According to DD-RSH-CAM, a Mo-for-La substitution in hexagonal La2O3 (space group P-3m1) (remark: less sure for a partly filled d or f shell; r2SCAN misplaces the host's 4f levels; the host's gap may be too wide) has a transition level above valence band (-1/-2) of 5.10 eV and a transition level below conduction band (-1/-2) of 1.18 eV.
At the ωB97M-V//ωB97X-D3(BJ) level, the gas-phase ion-pair formation e⁻ + VO(OiPr) → V(OiPr)⁺ + O⁻ + e⁻ (remark: not checked against measurements; unsure, as CCSD(T) disagrees) shows a thermochemical threshold energy at 0 K of 11.17 eV.